DFT results

With DFT (LDA), we obtain for the point defect V_O⁰ (next to 2 Ti) in Sr3TaTi2O9 [P-3m1] (30 atoms per supercell, pure elements as reference) (remark: doubtful: it includes the strain energy of another functional's geometry) an E_form of 6.82 eV.

With DFT-PBEsol, we obtain for V3AgS6 [R-3] a computed electronic band gap of 0.00 eV.